Calculated properties

amorphous In-Ga-Zn oxide (In:Ga:Zn = 4:1:1), hydroxyl's O at interstitial H (charge +1) by HSE06 ΔSCF on r²SCAN geometries (remark: a learned potential made the glass; without the cell's charged background, about 0.2 eV higher per unit of positive charge; some sites aren't minima in HSE06; some sites include a lasting rearrangement of the glass) → mean O 1s binding energy of the 11 sites bound to 3 In minus that of all O atoms in the defect-free film 1.67 eV
amorphous form of Ga2O3, Ga atom (bonded to 5 O at 1.84 to 2.03 Å), melt-quench model no. 6, without defects by r2SCAN (remark: such values missed their lab check; a learned potential made the glass; the sign means little, as η is near 1) → nuclear quadrupole coupling constant C_Q of ⁷¹Ga -25.3 MHz, electric field gradient asymmetry parameter 0.93
surface reaction CH2CH2CO* + O* ⟶ CHCH2CO* + OH* on the Ir(100) slab by r²SCAN+rVV10//rev-vdW-DF2 (remark: the same calculation in rev-vdW-DF2 missed its lab check) → activation energy E_a (reference: reactants adsorbed separately) 0.94 eV
MgO [Fm-3m], Re on Mg's site, charge -1, no free-carrier scattering, 1e20 defects/cm³ by PBEsol (partly with r²SCAN force constants) + T-matrix and Boltzmann transport (remark: the same calculation in r2SCAN missed its lab check on dopants that give free carriers; the defect's scattering is probably a little low) → reduction in lattice thermal conductivity at room temperature 40 %, increase in inverse thermal conductivity at room temperature 12 m K/kW
substitutional Rh at the W site 3.1 Å below the Si-terminated (112) surface of tetragonal WSi2 by RPBE on rescaled rev-vdW-DF2 geometries (remark: the same calculation in rev-vdW-DF2 missed its lab check on pure metals) → substitution energy of Rh for W relative to bulk Rh and bulk W -0.27 eV, E_seg (vs. equivalent site 5.1 Å deep, negative when this site is preferred) -0.32 eV
wurtzite AlN, B_Al–C_N, charge +2, spin 1/2, about Cs symmetry, nucleus: Al with 4 N at 1.86 to 2.02 Å, 3.13 Å from the atom with the most spin, mean of 2 alike by r²SCAN on HSE06 geometries (remark: the isotropic part lacks core polarization) → a_iso(²⁷Al) 36.1 MHz, ²⁷Al anisotropic hyperfine constant b (A∥ = a + 2b) 3.30 MHz
α-cristobalite SiO2(101) surface with 4.9 single silanol groups per nm², band of the O-H stretch of hydrogen-bonded OH bonded to Si (one mode per cell) at the reacting site after the step O-H* + Hf(MeCp)2Me(OMe) → O-Hf(MeCp)2Me* + MeOH, cell area 1.6 nm² by rev-vdW-DF2 (remark: not checked against measurements; the product may have lower forms) → infrared intensity per cell for polarization perpendicular to the surface 190 km/mol
gaseous TiCl(NMe2)2, name: chlorobis(dimethylamido)titanium by G0W0@ωB97X-D3(BJ)//ωB97X-D3(BJ) (remark: not checked against measurements) → binding energy of occupied level 1 counted down from the HOMO, degenerate levels counted once 7.1 eV, binding energy of occupied level 2 counted down from the HOMO, degenerate levels counted once 8.6 eV, binding energy of occupied level 3 counted down from the HOMO, degenerate levels counted once 8.9 eV, binding energy of occupied level 4 counted down from the HOMO, degenerate levels counted once 10.8 eV, binding energy of occupied level 5 counted down from the HOMO, degenerate levels counted once 11.1 eV, binding energy of occupied level 6 counted down from the HOMO, degenerate levels counted once 11.6 eV
hydroxylated α-Al2O3(0001) surface with 15.3 bridging OH groups per nm², band of the Mo-Cl stretch of Cl bonded to Mo (mixed with the skeletal bend at Mo bonded to three Cl and two O; the higher in wavenumber of 2 such; 2 modes per cell) at the reacting site after the step O-MoCl4* + H2O → O-MoCl3(OH)* + HCl (earlier: MoCl5 binds at O-H and loses Cl as HCl), cell area 1.4 nm² by r²SCAN+rVV10 (remark: such values missed their lab check in r2SCAN+rVV10; the product may have lower forms; less sure, as it couples to atoms that were held) → harmonic vibrational frequency (intensity-weighted average) 385 cm-1, harmonic freq. (deuterated, H → D) 381 cm-1
2H-MoSe2 (space group P63/mmc) with Mn replacing 4.17% of the Mo atoms (6.7×10²⁰ cm⁻³), bulk, neutral dopants in a periodic supercell, pristine r2SCAN+rVV10 lattice constants, C2v site symmetry, SOC neglected by LAK on r²SCAN+rVV10 geometries (remark: not checked against measurements; another form is close in energy, and other methods may prefer it; the valence band edge is ill-defined) → calculated mean energy of the majority-spin Mn d level in the gap relative to the VBM 0.95 eV, calculated onset of the majority-spin Mn d-derived gap states above the VBM 0.80 eV, calculated highest energy of the majority-spin Mn d-like gap state above the top of the valence band 1.06 eV, occupancy of the majority-spin Mn d-like gap state 0.0 %, Mn character of the majority spin in-gap Mn d level 38 %
Al(CH3)2Cl* → Al(CH3)2* + Cl* on Al-precovered Al/Co-terminated CoAl(110) (14.3 Al/nm²), surface cell area 0.91 nm² by r²SCAN+rVV10//rev-vdW-DF2 (remark: the same calculation in rev-vdW-DF2 missed its lab check on clean surfaces' barriers; the slab's lower magnetic state isn't used; further bonds break past the saddle; the top lies below the separated reactants or products) → transition-state energy relative to the gas-phase reactant -1.55 eV
a-InGaZnO (In:Ga:Zn = 5:1:3), 11 O atoms (those within 4 Å of the defect) at an O vacancy holding one H (charge +1; as H on metal; the missing O was bonded to 1 In, 1 Ga and 1 Zn; nearest metals Ga at 1.7 Å, Zn at 1.8 Å, In at 2.3 Å, Zn at 3.4 Å and In at 3.5 Å) by r2SCAN (remark: not checked against measurements; a learned potential made the glass; without the cell's charged background, about 0.2 eV higher per unit of positive charge) → mean initial-state ΔE_B(O 1s) relative to the same atoms with no defect 0.15 eV
non-crystalline In-Zn oxide of metal composition In:Zn = 1:5, Zn atom (bonded to 4 O; 3.32 Å from the defect) at an O vacancy (charge +2; the missing O was bonded to 1 In and 3 Zn; nearest metals Zn at 2.2 Å, In at 2.3 Å, Zn at 2.3 Å, Zn at 2.5 Å and Zn at 3.3 Å) by r2SCAN (remark: not checked against measurements; a learned potential made the glass; without the cell's charged background, about 0.2 eV higher per unit of positive charge; with the core hole its sign may differ) → ΔE_B(Zn 1s, initial state) with respect to the pristine-film Zn average 0.01 eV, initial-state Zn 1s core-level shift (CLS) from the same atom's binding energy in the pristine structure -0.38 eV
[La(C2H6O7P2)(H2O)6]⁺ = [La(C2H5O7P2)(H2O)5] + H2O + H⁺ (aqueous), ligand, in any protonation state: 1-hydroxyethane-1,1-diphosphonate by r²SCAN-D4/SMD//B3LYP-D4 with no outer waters and a literature proton hydration energy (remark: the same calculation in ωB97M-V/SMD missed its lab check; the method's mean absolute error on like measurements is 4.0 log units) → pK_a at 25 °C 6.1
zincite (OZn), P_O, total spin moment of 1 μB in the 0 charge state and 0 μB in the -1 charge state by DD-r²SCAN (remark: such values missed their lab check) → PL band width W(0 K) for hole capture by the -1 state 0.37 eV
Si(100)-(2×1) with 0.5 ML OH and 0.5 ML H (one of each on every dimer, OH all on one side of the row), band of the O-H stretch of OH bonded to Si (one mode per cell) at the reacting site before the step O-H* + O-MoO2Cl* → (O)2MoO2* + HCl (earlier: MoO2Cl2 binds at O-H and loses Cl as HCl), cell area 1.2 nm² by rev-vdW-DF2 → average interatomic distance in the bonds that stretch 0.974 Å
zinc-blende GaAs [F-43m], Ga on As's site, in its lowest form at each charge by DD-r²SCAN → P_min (q = -1, E_F at VBM), lowest principal value of the elastic dipole tensor P_ij (P > 0 for expansion) -1.8 eV, intermediate principal value of the elastic dipole tensor (positive = expansive) for charge state -1, Fermi level at the VBM 4.2 eV, largest principal value of the elastic dipole tensor in charge state -1 with the Fermi level at the VBM (positive for lattice expansion) 4.2 eV
the reaction MoO2Cl2* → MoOCl2* + O* on Mo(321) precovered with 5.4 Al per nm², 1.11 nm² cell by optB88-vdW//rev-vdW-DF2 (remark: the same calculation in rev-vdW-DF2 missed its lab check on clean surfaces' barriers; it may split as it lands) → activation energy from the adsorbed reactant 0.40 eV
gas-phase dissociative electron attachment e⁻ + VH(vinyl)3 → V(vinyl)3 + H⁻ by B2GP-PLYP-D3(BJ)//ωB97X-D3(BJ) (remark: not checked against measurements) → 0 K thermochemical threshold energy 1.57 eV
third transition state in the aqueous oxidation of the Ge-Si bond of Ge(SiH3)(OH)2-SiH3 (a cluster model of SiGe) by H2O2 with H3O⁺, 3 further explicit waters, etchant at 1 mol/L, its parts already together, multistep oxidation; at this point: 2 Ge-O bonds form, O-O breaks and 2 H transfers by ωB97M-V/SMD//B3LYP-D4 → Wiberg bond index (WBI) for the Ge-Si bond to the departing group 0.12, IAO charge on the central Ge atom 0.53 e, charge of the departing Si atom in the intrinsic atomic orbital basis 0.96 e, Wiberg bond index (WBI) for the incipient Ge–O bond 0.37
the reaction AlH(CH3)2* → Al(CH3)2* + H* on Al/Ir-terminated IrAl(110) precovered with 2.9 CH2CHCH2 per nm², 1.02 nm² cell by optB88-vdW//rev-vdW-DF2 (remark: this method puts whole depositions too far uphill) → reaction energy at infinite separation of the adsorbed species -0.07 eV
rutile GeO2 [P42/mnm], N on O's site next to a vacancy of O, charge 0, spin 1/2, about C2v symmetry, nucleus: O with 3 Ge at 1.87 to 1.93 Å, 3.99 Å from the atom with the most spin, mean of 4 alike by r²SCAN on HSE06 geometries (remark: this charge is never the stable one; in a test radical the isotropic part was over 25% off the all-electron value) → ¹⁷O isotropic hyperfine coupling constant -23.7 MHz, ¹⁷O anisotropic hfi parameter (A∥ − a)/2 -2.02 MHz
non-crystalline In-Zn oxide of metal composition In:Zn = 2:1, Zn atom (bonded to 3 O and 1 H; to 4 O without the defect; 1.75 Å from the defect) at two interstitial H from a split H2 (charge 0; as one H on metal and a hydroxyl; the metals nearest to either H are Zn at 1.6 Å, Zn at 1.7 Å, In at 2.6 Å, Zn at 2.6 Å and In at 2.6 Å) by HSE06 on r²SCAN geometries (remark: such values missed their lab check; a learned potential made the glass; the sign means little, as η is near 1) → C_Q (e²qQ/h) of ⁶⁷Zn -15.8 MHz
adsorbed SiH3N(CH3)2 on Si/Ti-terminated Ti5Si3(0001) by detailed balance with unit sticking on r²SCAN+rVV10//rev-vdW-DF2 (remark: the same calculation in rev-vdW-DF2 missed its lab check on binding energies; run without spin, with rev-vdW-DF2's change with spin added; the program warned about an electronic state) → log10 of the desorption rate constant in s⁻¹ at 200 °C -14.9, log10 of the desorption rate constant in s⁻¹ at 300 °C -8.9, log10 of the desorption rate constant in s⁻¹ at 400 °C -4.8
a-InGaZnO (In:Ga:Zn = 3:1:1), O atom (bonded to 3 In; 3.32 Å from the defect) at an O vacancy (charge +2; the missing O was bonded to 2 In and 1 Ga; nearest metals Ga at 2.1 Å, In at 2.2 Å, In at 2.3 Å, In at 3.2 Å and Zn at 3.3 Å) by LAK on r²SCAN geometries (remark: such values missed their lab check; a learned potential made the glass; includes a lasting rearrangement of the glass; the sign means little, as η is near 1) → C_Q (e²qQ/h) of ¹⁷O 3.53 MHz
non-crystalline In-Zn oxide of metal composition In:Zn = 1:2, In atom (bonded to 6 O; 3.84 Å from the defect) at interstitial H (charge -1; as H on metal; nearest metals Zn at 1.6 Å, In at 2.2 Å, Zn at 2.4 Å, Zn at 3.1 Å and In at 3.3 Å) by LAK on r²SCAN geometries (remark: such values missed their lab check, which had only other elements; a learned potential made the glass; usually not the lowest form at this charge) → C_Q(¹¹⁵In) 99 MHz
chlorine adatom on Si-terminated Mo3Si(110) bearing 4.4 preadsorbed chlorine atoms per square nanometre, surface cell area 1.35 nm² by rev-vdW-DF2 (remark: this method missed its lab check on clean surfaces) → energy of adsorption (negative = exothermic) -3.40 eV, adsorption energy penalty vs. the clean surface (positive = weaker binding) -0.05 eV
a C dangling bond (backed by three Si, a C adatom over a second-layer C) with added Cl near the interface of SiO2 on the polar faces of 4H-SiC, 0.4 Å into the amorphous SiO2 from interface 1, the Si face, (0001), of 4H-SiC against SiO2 by r2SCAN (remark: one site in one model; the site was built around H, so may be tight; a lower structure may be missing; not checked against measurements) → passivation energy E_pass vs. Cl2 molecules at E_F = E_v + E_g/2 of 4H-SiC (exothermic if negative) -0.87 eV, passivation reaction energy (negative if exothermic) from HCl, releasing 1/2 H2, Fermi level at mid-gap of 4H-SiC 0.09 eV
Ta [#229], random distribution of Ru on the Ta sublattice, mean over directions with stationary atoms, 6.0 defects for every 100 sites of the host lattice by LDA + Kubo-Greenwood on PBEsol geometries → residual (zero-temperature) resistivity 10.4 μΩ-cm, residual electrical resistivity normalized by defect concentration 1.7 μΩ cm per % of sites
MoP [P-6m2], Cd migration by the vacancy mechanism, on Mo's site, paired with a vacancy of Mo by r2SCAN (remark: this method missed its lab check; a structure wasn't relaxed in its final electronic state; a saddle isn't fully relaxed) → activation energy of diffusion at a fixed vacancy concentration 3.57 eV
(001)-oriented polar orthorhombic Hf0.5Zr0.5O2 (space group Pca2_1) between short-circuited nitrogen-terminated TiN(111) electrodes, 8 cation planes thick, ordered alloy, rock-salt TiN strained to fit the film, abrupt single-domain model, polarization counted from cubic fluorite, with 1/2 O added and 1/2 H added for each outermost cation at its top interface, polarized toward the top interface by PBEsol with a finer k-mesh on r²SCAN+rVV10 geometries (remark: the same calculation in HSE06 missed its lab check; an electrode reconstructed) → electron barrier height for polarization directed away from the interface 1.87 eV, E_C − E_F at the interface that the polarisation points towards 2.11 eV, p-type Schottky barrier with polarisation pointing away from the interface 2.17 eV, hole SBH at the interface on the head side of the polarization vector 1.93 eV
thermal ALD of Cu on Cu(111) from Cu(hfac)(cod), then Si2H6, doses: 10 Pa for 2 s then 100 Pa for 10 s, with 5 s purges, cod: 1,5-cyclooctadiene, hfac: hexafluoroacetylacetonate by a mean-field microkinetic model on rev-vdW-DF2 (worse than guessing on published processes) (remark: this model missed its lab check; the precursor already loosens a ligand as it lands; the model has no sink for the precursor's carbon, so any that stays limits growth; no growth of Cu, with solid C favoured; that may be false, as this functional puts deposition too far uphill) → net growth per cycle of copper at a deposition temperature of 300 °C 0.00 atoms/nm², net growth per cycle of copper at a deposition temperature of 400 °C 0.00 atoms/nm²